Computed values

W in Im-3m, Cr substituting for W at the unstable stacking fault for 1/2[1-11] slip on (110) by r2SCAN meta-GGA -> magnetic moment of Cr at the site nearest the fault plane 1.56 μB
Al3Sc in Pm-3m, Cr_Sc at the (111) SISF, 1/3[-1-12] translation across the fault plane by r2SCAN meta-GGA -> magnetic moment of Cr at the site nearest the fault plane 3.21 μB, magnetic moment of the chromium atom at a site remote from the fault plane 3.13 μB